Simulation summary

formula & symmetry & case & theory & remark & result \\
\hline
TcO2 & P21/c & (010) surface, 9.5 Å film & revPBE & - & density of states within about 0.2 eV of the Fermi level 0.546 states/eV per atom \\
MoCoNiCu(100) surface & I-4m2 & 5.4-Å-thick slab & AM05 & - & work function 4.3 eV \\
Sn2Ge3SiN8 & C2 & neutral v_Ge defect (site 1 of 2), 28-atom supercell & PBE & - & mean outward shift of the defect site's first shell of neighbours 0.029 Å; largest shift of a host atom 0.287 Å \\
MnTe(11-20) surface & P6_3/mmc & 6.2-Å-thick slab & PET-OMat-S (machine-learned potential) & not the ground state & surface energy 0.5 J/m² \\
TiNbRu2(110) surface & Fm-3m & 4.4-Å-thick slab & optB88-vdW & - & density of states within about 0.2 eV of the Fermi level 0.855 states/eV per atom \\
In4TeSe2S & P3m1 & neutral v_Te defect, relative to the pure elements, supercell of 32 atoms & WC & doubtful: it includes the strain energy of another functional's geometry & formation energy 1.5 eV \\
AgSbSe2 & P4/mmm & - & LDA & - & density of states within about 0.4 eV of the Fermi level 0.387 states/eV per atom \\
HfNCl & R-3m & O substituting for N, under +1.6% of biaxial strain in the (0001) plane (on the ordered crystal's own axes), 1 in 8 & PBE+D3(BJ) & - & lattice constant a 3.631 Å; lattice constant c 27.28 Å; mean distance from the doped site to its 4 nearest neighbours 2.178 Å; change in volume per atom -0.214 % \\
Sc2GaAlO6 & R3 & neutral Al_i defect, 40-atom supercell & PBE0 & doubtful: a missing or small moment may come from starting with too little spin, or none & calculated widest gap near the Fermi level 3.303 eV; calculated gap between filled and empty levels 0.000 eV; net spin moment of the cell 0.000 μB; largest spin moment on one atom 0.000 μB \\
La2AgCuSi2 & P-6m2 & - & PBEsol & - & lattice constant a 4.241 Å; lattice constant c 8.411 Å; density 6.407 g/cm³; mean distance to the nearest neighbour 2.692 Å; shortest distance between two atoms 2.448 Å \\
SnGeSiN4 & Pm & Ga_Sn defect (site 1 of 2), site fraction 1/4 & PBE & - & lattice constant a 7.992 Å; lattice constant b 3.123 Å; lattice constant c 8.236 Å; mean distance from the doped site to its 4 nearest neighbours 1.895 Å; change in volume per atom -1.312 % \\
Nb2Se3SBr4 & Cm & - & PBE+D3(BJ) & doubtful & static dielectric constant 8 \\